We ran r2SCAN on Li₂AcBS₄ (space group I-42m) and found that its effective hole mass parallel to the ab plane is 0.76 m_0 and its hole eff. mass (c direction) is 1.1 m_0.
We ran HSE06 on C7H6HgI2N2 (space group P21/c) and found that its calculated electronic band gap is 3.18 eV.
We ran r2SCAN on LaThNi₂ (space group P2₁/m) and found that its Drude plasma energy ħΩ_p is 3.81 eV, its √⟨v_F²⟩ is 4.06 ×10⁵ m/s, its ρλ is 14.7 ×10⁻¹⁶ Ω m², its smallest principal plasma frequency is 3.38 eV, its maximum plasma frequency is 4.44 eV and its ρλ along the most favorable axis is 10.9 ×10⁻¹⁶ Ω m².
When La₃HfSb₅ (space group P6₃/mcm) is calculated with r²SCAN+rVV10, the avg. Bader charge (La) is 1.50 e, the avg. Bader charge (Hf) is 1.37 e and the avg. Bader charge (Sb) is -1.17 e.
When SrAu₂Sb₂ (space group P2₁/m) is calculated with r²SCAN+rVV10, the ε_1 at 633 nm is 5.9 and the optical dielectric constant (imaginary part, 633 nm) is 16.
When Mg₂Au₃In (space group P4/mmm) is calculated with r2SCAN, the B_0 is 86 GPa.
When Hf2AuSb3 (space group P-4m2) is calculated with r2SCAN, the Sb 5p electron count per atom (filled states) is 3.6 and the normalized first moment of the occupied Sb 5p projected density of states about E_F is -2.97 eV.
We ran r²SCAN+rVV10 on C₁₂H₈CoCuN₈O₄ (space group C2/c) and found that its magnetic moment per atom is 0.12 μ_B/atom.